Computed values

Crystal, Symmetry, Theory, Main component V_zz of the EFG tensor at Bi [×10²¹ V/m²], EFG asymmetry parameter η at the Bi site, Magnitude of C_Q(Bi) [MHz], Highest Bi NQR frequency [MHz], Main component V_zz of the EFG tensor at Ga [×10²¹ V/m²], EFG asymmetry parameter η at the Ga site
Bi6GaO12, R-3, DFT (r2SCAN), 15.4, 0.74, 157, 25.0, 2.20, 0.00